At the vdW-DF2 level, a (101) slab of tetragonal Ba₂RhPdGa (P4/nmm) (8.5 Å film) shows a theoretical band gap of 0.00 eV.

According to r²SCAN, a (112̄0)-oriented film of AuBi₂As (about 10 Å thick (on the ordered crystal's own axes), with Ag for the outermost Au) has a theoretical band gap of 0.00 eV.

At the GW (G0W0@HSE06) level, monoclinic InGa₄AlP₄Sb₂ (Cm) shows a theoretical band gap of 0.90 eV.

At the vdW-DF3-opt2 level, a (110) slab of tetragonal Y₅PtAu₄ (P4/mmm) (7.5 Å film) shows a theoretical band gap of 0.00 eV.

According to HSE, a (112̄0) slab of rhombohedral FrRhF₆ (R3̄) (12.0 Å film) (remark: doubtful: the cell isn't fully relaxed) has a theoretical band gap of 1.78 eV.

According to r²SCAN+D3(BJ)+SOC, rhombohedral Hf₂VSe₆ (R3̄) has a theoretical band gap of 0.00 eV.

At the HISS level, La3Ta2N6 (I4/mmm) shows a theoretical band gap of 0.00 eV.

At the DFT-LDA level, a (110) slab of tetragonal Mg₅LaAg₄ (P4/mmm) (9.3 Å film) shows a theoretical band gap of 0.00 eV.

At the HSE level, a (100) slab of orthorhombic Hf₂Ga₂Al (Fdd2) (11.6 Å film) shows a theoretical band gap of 0.00 eV.

At the HSE level, a (110) slab of tetragonal Ta₅Ru₃ (P4/mmm) (6.7 Å film) shows a theoretical band gap of 0.00 eV.

At the SG4 level, a (112̄0) slab of rhombohedral KBiSTe (R3m) (4.3 Å film) shows a theoretical band gap of 2.01 eV.

According to HISS, tetragonal W₃Se₂ (I4/mmm) has a theoretical band gap of 0.00 eV.

At the HSE level, the (11-20) surface of Mg4Ir2GeSi (P-6m2) (6.3 Å film) shows a theoretical band gap of 0.00 eV.

At the HSE level, the (110) surface of BaCa2Mg (P4/mmm) (11.1 Å film) shows a theoretical band gap of 0.00 eV.

At the HSE level, a (001) slab of monoclinic InGaTe₃ (P2₁/c) (16.6 Å film) shows a theoretical band gap of 1.46 eV.

According to HSE, Al2In2AsSb3 (C2) has a theoretical band gap of 1.09 eV.

According to HSE, trigonal Mg₂GeO₄ (P3̄m1) has a theoretical band gap of 5.45 eV. When Mg2GeO4 (spinel, Fd-3m) is measured, the optical gap is 5.1 eV (film, spectroscopic ellipsometry).

According to LAK, monoclinic Ba₄Sr₃MgSi₄ (Pm) has a theoretical band gap of 0.44 eV.

According to HSE06+D3, Lu2CAt2 (P-3m1) has a theoretical band gap of 0.67 eV.

At the r²SCAN level, the (11-20) surface of NbAuSe2 (P63/mmc) (8.5 Å film) shows a theoretical band gap of 0.00 eV.

At the r²SCAN level, BaSr2Au3O6 (C2/m) shows a theoretical band gap of 0.00 eV.

At the HSEsol+SOC level, a (010) slab of orthorhombic BaHOBr (Pnma) (10.8 Å film) shows a theoretical band gap of 5.25 eV.

According to HSE06+D3(BJ), monoclinic WReS₂Te₂ (Cm) has a theoretical band gap of 0.00 eV.

According to r²SCAN, a (110) slab of cubic TiPdZn₂ (F4̄3m) (4.3 Å film) has a theoretical band gap of 0.00 eV.

According to HSE, a (100) slab of tetragonal Sr₄Sb₂N (I4/mmm) (10.0 Å film) has a theoretical band gap of 0.00 eV.

According to HSE, a (101) slab of tetragonal Y₃ScAg₂ (P4/mmm) (17.0 Å film) has a theoretical band gap of 0.00 eV.

According to DFT-LDA, a (101̄1)-oriented film of MgSnP (about 8 Å thick (on the ordered crystal's own axes), with Pb for the outermost Sn) has a theoretical band gap of 0.00 eV.

According to evGW0@r²SCAN, hexagonal BaPtO₃ (P6₃mc) has a theoretical band gap of 4.19 eV.

According to HSE, tetragonal NaPdTl₂F₆ (I4/mmm) has a theoretical band gap of 0.00 eV.

According to HSE, monoclinic Hg₆Zn₃Cd₃Se₄Te₈ (C2) has a theoretical band gap of 0.57 eV.

According to HSEsol, tetragonal HfGe₂BiO₈ (I4̄m2) has a theoretical band gap of 0.00 eV.

At the GGA-PBEsol level, Ti5Co4Cu (P4/mmm) shows a theoretical band gap of 0.00 eV.